Compound & Space group & System & Theory & Result & experimental value \\
\hline
monoclinic K2H6C3(HCO3)2 & No. 15 & - & r2SCAN+rVV10 & density 1.84 g/cc; E_compound − E_competing phases 58 meV atom⁻¹; cohesive energy Ec 4.63 eV/atom & - \\
alpha-cesium molybdate & No. 62 & - & r2SCAN & density 4.35 g/cc; E_compound − E_competing phases -165 meV atom⁻¹; cohesive energy Ec 4.91 eV/atom & density 4.36 g/cm³ (orthorhombic, ceramic, 298 K, theoretical density from X-ray lattice parameters, powder XRD) \\
orthorhombic Co2MoTiSi2 & No. 31 & - & r2SCAN+rVV10 & density 7.08 g/cc; E_compound − E_competing phases -19 meV atom⁻¹; cohesive energy Ec 5.72 eV/atom; Fermi-level density of states 0.37 per eV per atom & - \\
TlInSe2 & P63/mmc & - & r2SCAN+rVV10 & density 7.44 g/cc; E_compound − E_competing phases 17 meV atom⁻¹; cohesive energy Ec 3.25 eV/atom & TlInSe2 (tetragonal, I4/mcm): density 7.18 g/cm³ (single crystal, 293 K) \\
tetragonal In13Ni6Li & No. 119 & - & r2SCAN & density 8.01 g/cc; E_compound − E_competing phases 46 meV atom⁻¹; cohesive energy Ec 3.20 eV/atom; Fermi-level density of states 0.37 per eV per atom & - \\
cubic Tc2VAs & No. 225 & - & r2SCAN+rVV10 & density 9.88 g/cc; E_compound − E_competing phases 85 meV atom⁻¹; cohesive energy Ec 5.61 eV/atom; Fermi-level density of states 0.33 per eV per atom & - \\
La5ON4 & I4/m & - & PBEsol & density 7.16 g/cc; E_compound − E_competing phases 1 meV atom⁻¹; Fermi-level density of states 0.19 per eV per atom & - \\
rhombohedral GaMn2C & No. 166 & - & r2SCAN & density 7.03 g/cc; E_compound − E_competing phases 28 meV atom⁻¹; cohesive energy Ec 4.37 eV/atom; Fermi-level density of states 0.27 per eV per atom & GaMn2C (P63/mmc): density 6.96 g/cm³ (theoretical density from lattice parameters) \\
CaTe2 & Pnnm & - & r2SCAN+rVV10 & density 4.49 g/cc; E_compound − E_competing phases 129 meV atom⁻¹; cohesive energy Ec 3.56 eV/atom & - \\
Na2Lu4Si8PN17 & P1 & - & r2SCAN & density 5.46 g/cc; E_compound − E_competing phases 25 meV atom⁻¹; cohesive energy Ec 5.82 eV/atom & - \\
rhombohedral LaCaAsTe & No. 160 & - & r2SCAN+rVV10 & density 5.14 g/cc; E_compound − E_competing phases 53 meV atom⁻¹; cohesive energy Ec 4.83 eV/atom & - \\
TbZnAsO & P4/nmm & - & r2SCAN & density 7.58 g/cc; E_compound − E_competing phases -45 meV atom⁻¹ & - \\
(CH4)3(S6) & P1 & no spin & r2SCAN+rVV10 & density 1.43 g/cc; cohesive energy Ec 3.48 eV/atom & - \\
tetragonal BiCa2Cs2Sb & No. 129 & - & r2SCAN+rVV10 & density 4.31 g/cc; E_compound − E_competing phases 0 meV atom⁻¹; cohesive energy Ec 2.87 eV/atom & - \\
ThAl2Si2 & P-3m1 & - & r2SCAN & density 5.42 g/cc; E_compound − E_competing phases 35 meV atom⁻¹; cohesive energy Ec 4.84 eV/atom; Fermi-level density of states 0.47 per eV per atom & - \\
rhombohedral Al7Ga6MoSb6As7N & No. 146 & - & r2SCAN+rVV10 & density 4.87 g/cc; E_compound − E_competing phases 220 meV atom⁻¹; cohesive energy Ec 3.61 eV/atom & - \\